Simulation summary

compound  system  method  remark  vertical CTL (+2 → +1) referenced to the VBM of a-Y2O3 [eV]  lattice relaxation energy following the vertical +2 → +1 transition [eV]  mass-weighted distortion ΔQ (+2/+1) [amu^½ Å]
an O vacancy near the interface of amorphous Y2O3 on amorphous SiO2  0.2 Å into the amorphous SiO2 from interface 1, at a site bonded to 2 Si + 1 Y  DFT-HSE06  one site in one model; a metastable level; not converged with the cell's size; this method missed its lab check; includes rebonding  4.72  2.60  10.7